{"formula": "NiO", "sg": "Fm-3m, #225", "xc": "rVV10", "remark": "not the ground state", "calculated band gap Eg [eV]": 0.00, "measured": "band gap 3.85 eV (p-type)"}
{"formula": "Zn₂Be₂Te₃Se", "sg": "Pm, #6", "xc": "evGW@r2SCAN", "calculated band gap Eg [eV]": 2.87}
{"formula": "Ga₃InNSb₃", "sg": "P3m1, #156", "xc": "DFT-HSE06", "calculated band gap Eg [eV]": 0.00}
{"formula": "PbCaSe₂", "sg": "R-3m, #166", "xc": "mBJ", "calculated band gap Eg [eV]": 2.19}
{"formula": "CuRb₂Cs₃Sb₂", "sg": "R-3m, #166", "case": "shear strain of +3% between the [0001] and [11-20] directions", "xc": "HISS", "calculated band gap Eg [eV]": 1.81}
{"formula": "AuRb₄Cl₃", "sg": "Pm-3m, #221", "xc": "TPSS", "calculated band gap Eg [eV]": 3.80}
{"formula": "COSe", "sg": "R3m, #160", "xc": "DSH", "calculated band gap Eg [eV]": 7.44}
{"formula": "layered NbLiO₂", "case": "(11-20) biaxial strain, ε = +0.8%", "xc": "r2SCANh", "calculated band gap Eg [eV]": 2.30}